formula	case	theory	remark	result
surface step H2* + I* → HI* + H* over Si-terminated MoSi2(112) (tetragonal phase)	-	harmonic transition-state theory on optB88-vdW//rev-vdW-DF2	the same calculation in rev-vdW-DF2 missed its lab check on barriers	lg(kf/s⁻¹) at 200 °C, site-normalised, unit coverages 0.4; lg(kf/s⁻¹) at 300 °C, site-normalised, unit coverages 1.9; lg(kf/s⁻¹) at 400 °C, site-normalised, unit coverages 3.0; log₁₀(k_−1/s⁻¹), reverse step, per site with θ = 1 for each reacting adsorbate, T = 300 °C 11.5
the reaction Ru(PhEt)* + O* → Ru(cyclo[C(CH2CH2)CHCHCHCHCH])* + OH* on Ru(10-15)	PhEt: ethylbenzene	harmonic transition-state theory on optB88-vdW//rev-vdW-DF2	the same calculation in rev-vdW-DF2 missed its lab check on barriers	lg(kf/s⁻¹) at 200 °C, site-normalised, unit coverages -6.3; lg(kf/s⁻¹) at 300 °C, site-normalised, unit coverages -3.1; lg(kf/s⁻¹) at 400 °C, site-normalised, unit coverages -0.8; log₁₀(k_−1/s⁻¹), reverse step, per site with θ = 1 for each reacting adsorbate, T = 300 °C -2.8
the reaction CCCCC* → CCCC* + C* on Rh(111)	-	harmonic transition-state theory on r2SCAN+rVV10//rev-vdW-DF2	the same calculation in rev-vdW-DF2 missed its lab check on barriers; the slab's lower magnetic state isn't used	log10(k1/s⁻¹), forward step, T = 200 °C 1.1; log10(k1/s⁻¹), forward step, T = 300 °C 3.1; log10(k1/s⁻¹), forward step, T = 400 °C 4.5; log₁₀(k_−1/s⁻¹), reverse step, per site with θ = 1 for each reacting adsorbate, T = 300 °C 0.2
the reaction cyclo[C(CH2CH3)CH2CH2CH2CH2CH]* → cyclo[C(CH2CH3)CH2CH2CH2CHCH]* + H* on Mo(111)	-	harmonic transition-state theory on RPBE//rev-vdW-DF2	the reactant is unbound in this method, so this means little	log10(k1/s⁻¹), forward step, T = 200 °C 11.7; log10(k1/s⁻¹), forward step, T = 300 °C 11.9; log10(k1/s⁻¹), forward step, T = 400 °C 12.1
the reaction Al(C2H5)3* → Al(C2H5)2* + C2H5* on Al-terminated RuAl(100) precovered with 14.9 Al per nm²	1.07 nm² cell	harmonic transition-state theory on r2SCAN+rVV10//rev-vdW-DF2	the same calculation in rev-vdW-DF2 missed its lab check on clean surfaces' barriers; an adsorbed state may be short-lived; the layer is metastable; no saddle, as the path falls straight to the products; may be too fast, as any rise to the separated fragments isn't counted	log10(k1/s⁻¹), forward step, T = 200 °C 11.9; log10(k1/s⁻¹), forward step, T = 300 °C 12.0; log10(k1/s⁻¹), forward step, T = 400 °C 12.0
SiH2F* dissociation to SiH2* + F* on Ni-terminated δ-Ni2Si(100) (cell axes ordered b < a < c)	-	harmonic transition-state theory on r2SCAN+rVV10//rev-vdW-DF2	the same calculation in rev-vdW-DF2 missed its lab check on barriers	log10(k1/s⁻¹), forward step, T = 200 °C -1.6; log10(k1/s⁻¹), forward step, T = 300 °C 0.9; log10(k1/s⁻¹), forward step, T = 400 °C 2.7; log₁₀(k_−1/s⁻¹), reverse step, per site with θ = 1 for each reacting adsorbate, T = 300 °C 9.7
Ir(cyclo[C(CHCH3)CHCHCHCH])* dissociation on Al/Ir-terminated IrAl(110) (yielding Ir* + cyclo[C(CHCH3)CHCHCHCH]*)	-	harmonic transition-state theory on RPBE//rev-vdW-DF2	a much lower path may exist	log10(k1/s⁻¹), forward step, T = 200 °C -4.7; log10(k1/s⁻¹), forward step, T = 300 °C -1.5; log10(k1/s⁻¹), forward step, T = 400 °C 0.7; log₁₀(k_−1/s⁻¹), reverse step, per site with θ = 1 for each reacting adsorbate, T = 300 °C 4.7
CH2(ads) → CH(ads) + H(ads) on Ir(111) at an I precoverage of 5.8 nm⁻²	in-plane cell area 1.03 nm²	harmonic transition-state theory on optB88-vdW//rev-vdW-DF2	the same calculation in rev-vdW-DF2 missed its lab check on clean surfaces' barriers; an adsorbed state may be short-lived; the saddle is mainly another motion than the bond's breaking	log10(k1/s⁻¹), forward step, T = 200 °C 11.6; log10(k1/s⁻¹), forward step, T = 300 °C 11.8; log10(k1/s⁻¹), forward step, T = 400 °C 12.0
dissociation step *CCCCC → *CCC + *C2 on the Al-terminated (001) facet of theta-phase CuAl2	-	harmonic transition-state theory on RPBE//rev-vdW-DF2	the surface itself rearranges	log10(k1/s⁻¹), forward step, T = 200 °C -4.8; log10(k1/s⁻¹), forward step, T = 300 °C -1.8; log10(k1/s⁻¹), forward step, T = 400 °C 0.3; log₁₀(k_−1/s⁻¹), reverse step, per site with θ = 1 for each reacting adsorbate, T = 300 °C 3.6
TiCl2(ads) → TiCl(ads) + Cl(ads) on Si-terminated C54-phase TiSi2(111)	-	harmonic transition-state theory on rev-vdW-DF2	this method missed its lab check on barriers	log10(k1/s⁻¹), forward step, T = 200 °C 8.0; log10(k1/s⁻¹), forward step, T = 300 °C 8.8; log10(k1/s⁻¹), forward step, T = 400 °C 9.3; log₁₀(k_−1/s⁻¹), reverse step, per site with θ = 1 for each reacting adsorbate, T = 300 °C 10.3
the reaction Ti(NH)Br* → TiBr* + NH* on N/Ti-terminated TiN(100)	-	harmonic transition-state theory on rev-vdW-DF2	this method missed its lab check on barriers; the saddle has no imaginary mode on a rigid slab	log10(k1/s⁻¹), forward step, T = 200 °C -15.5; log10(k1/s⁻¹), forward step, T = 300 °C -10.6; log10(k1/s⁻¹), forward step, T = 400 °C -7.1; log₁₀(k_−1/s⁻¹), reverse step, per site with θ = 1 for each reacting adsorbate, T = 300 °C 10.6
the reaction SiH2Cl2* → SiHCl2* + H* on Co/Si-terminated CoSi(100)	-	harmonic transition-state theory on optB88-vdW//rev-vdW-DF2	the same calculation in rev-vdW-DF2 missed its lab check on barriers; it probably has a faster way to split	log10(k1/s⁻¹), forward step, T = 200 °C 10.3; log10(k1/s⁻¹), forward step, T = 300 °C 10.8; log10(k1/s⁻¹), forward step, T = 400 °C 11.2; log₁₀(k_−1/s⁻¹), reverse step, per site with θ = 1 for each reacting adsorbate, T = 300 °C 11.2; log10 of the reaction probability per incident gas molecule at 300 °C 0.0
cyclo[CH2CH2CHCHCH](ad) → HCp(ad) + H(ad) step on the mixed Al/Rh termination of RhAl(110)	-	harmonic transition-state theory on r2SCAN+rVV10//rev-vdW-DF2	the same calculation in rev-vdW-DF2 missed its lab check on barriers	log10(k1/s⁻¹), forward step, T = 200 °C 6.5; log10(k1/s⁻¹), forward step, T = 300 °C 7.7; log10(k1/s⁻¹), forward step, T = 400 °C 8.6; log₁₀(k_−1/s⁻¹), reverse step, per site with θ = 1 for each reacting adsorbate, T = 300 °C 2.4
the reaction CH3CNCH3* → CH3CNCH2* + H* on Ni/Si-terminated NiSi(111)	-	harmonic transition-state theory on rev-vdW-DF2	this method missed its lab check on barriers; the surface itself rearranges	log10(k1/s⁻¹), forward step, T = 200 °C -0.3; log10(k1/s⁻¹), forward step, T = 300 °C 1.8; log10(k1/s⁻¹), forward step, T = 400 °C 3.3; log₁₀(k_−1/s⁻¹), reverse step, per site with θ = 1 for each reacting adsorbate, T = 300 °C 2.7
surface reaction H2O* → OH* + H* on the Si-terminated PtSi(011) surface (axes b < a < c)	-	harmonic transition-state theory on optB88-vdW//rev-vdW-DF2	the same calculation in rev-vdW-DF2 missed its lab check on barriers	log10(k1/s⁻¹), forward step, T = 200 °C 10.2; log10(k1/s⁻¹), forward step, T = 300 °C 10.6; log10(k1/s⁻¹), forward step, T = 400 °C 10.8; log₁₀(k_−1/s⁻¹), reverse step, per site with θ = 1 for each reacting adsorbate, T = 300 °C -4.5; log10 of the reaction probability per incident gas molecule at 300 °C -1.0
*N(CH3)3 → *CH3N(CH2)CH3 + *H on Al3Ta(110) (Al-terminated)	-	harmonic transition-state theory on RPBE//rev-vdW-DF2	-	log10(k1/s⁻¹), forward step, T = 200 °C -3.3; log10(k1/s⁻¹), forward step, T = 300 °C -0.5; log10(k1/s⁻¹), forward step, T = 400 °C 1.5; log10 of the reaction probability per incident gas molecule at 300 °C -15.4
reaction H2* + Cl* → HCl* + H* on Al/Ni-terminated NiAl(110) precovered with 8.5 Cl per nm²	in-plane cell area 0.94 nm²	harmonic transition-state theory on r2SCAN+rVV10//rev-vdW-DF2	the same calculation in rev-vdW-DF2 missed its lab check on clean surfaces' barriers; the barrier may be too high, as the path starts above the reactants' lowest state; the layer rearranges into a higher form than its reference, and a lower one may exist	lg(kf/s⁻¹) at 200 °C, site-normalised, unit coverages -2.5; lg(kf/s⁻¹) at 300 °C, site-normalised, unit coverages -0.5; lg(kf/s⁻¹) at 400 °C, site-normalised, unit coverages 1.0; log₁₀(k_−1/s⁻¹), reverse step, per site with θ = 1 for each reacting adsorbate, T = 300 °C 3.7
*AlBrI → *AlI + *Br on Al3Ti(110) (Al-terminated)	-	harmonic transition-state theory on optB88-vdW//rev-vdW-DF2	the same calculation in rev-vdW-DF2 missed its lab check on barriers	log10(k1/s⁻¹), forward step, T = 200 °C 9.0; log10(k1/s⁻¹), forward step, T = 300 °C 9.6; log10(k1/s⁻¹), forward step, T = 400 °C 10.0; log₁₀(k_−1/s⁻¹), reverse step, per site with θ = 1 for each reacting adsorbate, T = 300 °C 12.4
reaction SiCl3CH3* → SiCl2CH3* + Cl* on Si-terminated ZrSi2(021) (axes c < a < b)	-	harmonic transition-state theory on rev-vdW-DF2	this method missed its lab check on barriers; DFT didn't follow the whole path	log10(k1/s⁻¹), forward step, T = 200 °C 8.7; log10(k1/s⁻¹), forward step, T = 300 °C 9.3; log10(k1/s⁻¹), forward step, T = 400 °C 9.7; log₁₀(k_−1/s⁻¹), reverse step, per site with θ = 1 for each reacting adsorbate, T = 300 °C -3.7; log10 of the reaction probability per incident gas molecule at 300 °C -3.6
the reaction chd* → cyclo[CH2CHCHCHCHCH]* + H* on Si-terminated tetragonal WSi2(112)	chd: 1,3-cyclohexadiene	harmonic transition-state theory on r2SCAN+rVV10//rev-vdW-DF2	the same calculation in rev-vdW-DF2 missed its lab check on barriers	log10(k1/s⁻¹), forward step, T = 200 °C -0.3; log10(k1/s⁻¹), forward step, T = 300 °C 2.3; log10(k1/s⁻¹), forward step, T = 400 °C 4.1; log₁₀(k_−1/s⁻¹), reverse step, per site with θ = 1 for each reacting adsorbate, T = 300 °C 1.7; log10 of the reaction probability per incident gas molecule at 300 °C 0.0
the reaction Al(CH3)2Cl* → Al(CH3)Cl* + CH3* on Cu(111)	-	harmonic transition-state theory on RPBE//rev-vdW-DF2	-	log10(k1/s⁻¹), forward step, T = 200 °C 7.4; log10(k1/s⁻¹), forward step, T = 300 °C 8.3; log10(k1/s⁻¹), forward step, T = 400 °C 9.0; log₁₀(k_−1/s⁻¹), reverse step, per site with θ = 1 for each reacting adsorbate, T = 300 °C 11.1; log10 of the reaction probability per incident gas molecule at 300 °C -9.2
elementary step CH3C(CH3)CH3* → CH3C(CH2)CH3* + H* on the N-terminated (10-11) surface of ε-phase TaN	-	harmonic transition-state theory on rev-vdW-DF2	this method missed its lab check on barriers	log10(k1/s⁻¹), forward step, T = 200 °C 12.6; log10(k1/s⁻¹), forward step, T = 300 °C 12.7; log10(k1/s⁻¹), forward step, T = 400 °C 12.8; log₁₀(k_−1/s⁻¹), reverse step, per site with θ = 1 for each reacting adsorbate, T = 300 °C 1.9
*SiH3 → *SiH2 + *H on NiSi2(111) (Si-terminated)	-	harmonic transition-state theory on RPBE//rev-vdW-DF2	-	log10(k1/s⁻¹), forward step, T = 200 °C 3.7; log10(k1/s⁻¹), forward step, T = 300 °C 5.1; log10(k1/s⁻¹), forward step, T = 400 °C 6.2; log₁₀(k_−1/s⁻¹), reverse step, per site with θ = 1 for each reacting adsorbate, T = 300 °C 6.8
cyclo[CCCHCHCH]* ⟶ CCHCHCHC* on Al3Sc(111) with mixed Al/Sc termination	-	harmonic transition-state theory on RPBE//rev-vdW-DF2	-	log10(k1/s⁻¹), forward step, T = 200 °C 3.0; log10(k1/s⁻¹), forward step, T = 300 °C 4.9; log10(k1/s⁻¹), forward step, T = 400 °C 6.2; 300 °C reverse rate constant, log10(k/s⁻¹) 9.5